Calculated properties

PET-OMat-S (machine-learned potential) run on Hf2ZrMoN4 in P3m1, +2% biaxial strain in the (0001) plane finished: total energy per atom referenced to zero strain = 9.849 meV/atom, mean in-plane stress σ_∥ (positive = tensile) = 6.489 GPa
LDA run on trigonal Ga2CS in P3m1, no. 156, +3.6% biaxial strain in the (10-10) plane finished: total energy per atom referenced to zero strain = 23.29 meV/atom, mean in-plane stress σ_∥ (positive = tensile) = 6.139 GPa